With RPA@r2SCAN, we obtain for AlAg3CuTi in Amm2 an excess enthalpy over a mechanical mixture of Cmmm TiCu4Al and Cmmm TiAg4Al of 33.29 meV per atom.

With RPA@r2SCAN, we obtain for AlAgCu3Ti in Amm2 an excess enthalpy over a mechanical mixture of Cmmm TiCu4Al and Cmmm TiAg4Al of 41.85 meV per atom.